First-principles data

Calculations on an O atom (bonded to 2 In and 1 Zn; 2.95 Å from the defect) at an O vacancy holding one H (charge -1; as H on metal; the missing O was bonded to 1 In, 2 Ga and 1 Zn; nearest metals Zn at 1.8 Å, Ga at 2.2 Å, Ga at 2.4 Å, In at 2.5 Å and Ga at 2.9 Å) in am-InGaZnO<sub>4</sub> with r2SCAN (remark: such values missed their lab check; a learned potential made the glass; it may ionize in a larger cell; metals trap two of the electrons, and in HSE06 such forms are almost never as stable as charge +1; includes a lasting rearrangement of the glass) yield a quadrupole coupling C_Q of ¹⁷O of 5.32 MHz and a field-gradient asymmetry η of 0.56.